Computed values

trigonal InAl$_2$As$_3$ (P3m1), Si at the Al position (site 2 of 2), substitution level 1/8 / PW91 / calculated maximum bandgap in the neighbourhood of the Fermi energy: 0.238 eV / calculated HOMO-LUMO gap: 0.000 eV